Calculated properties

a-InGaZnO4, O atom (bonded to 3 In and 1 Ga at 1.99 to 2.19 Å), defect-free, quenched sample 6
functional: LAK on r²SCAN geometries
remark: such values missed their lab check; a learned potential made the glass
¹⁷O QCC (C_Q): -2.42 MHz